Simulation summary

| formula | symmetry | theory | lowest optical phonon frequency at Γ (imaginary shown as negative) [1/cm] |
|---|---|---|---|
| W<sub>2</sub>Mo<sub>2</sub>GeSi<sub>7</sub> | P4mm | MACE-MPA-0 (machine-learned potential) | 74.55 |